DFT results

formula  symmetry  system  functional  remark  result
CP4Sn2  Aea2, orthorhombic  -  r2SCAN  -  density 3.426 g/cm³; average distance from each atom to its closest neighbor 2.157 Å; lattice parameter a 6.858 Å; b lattice parameter 16.21 Å; c 6.512 Å; first-shell ⟨d⟩ at the P site 2.325 Å
intermetallic La2AgIn3  P3m1, trigonal  at 6 GPa  WC  -  mean atomic volume 24.4 Å^3/atom
intermetallic Ag2CuAl  Pmmm, orthorhombic  -  MACE-MPA-0 (machine-learned potential)  -  bulk elastic modulus 94 GPa
Br4Cl2Rb2Ti  I4/mmm, tetragonal  -  LDA  doubtful  directional harmonic mean hole mass ⟨1/m_h*⟩⁻¹ 1.060 m0